When 1,3-CHD/Ru(10-11) (chd: 1,3-cyclohexadiene) is calculated with rev-vdW-DF2 (remark: some starts fell apart, so it may be short-lived), the shortest C–Ru bond length between adsorbate and surface is 2.16 Å, the shortest H–Ru bond length between adsorbate and surface is 1.91 Å, the longest carbon-carbon bond length in the adsorbate is 1.53 Å and the maximum C-H bond length within the adsorbate is 1.16 Å.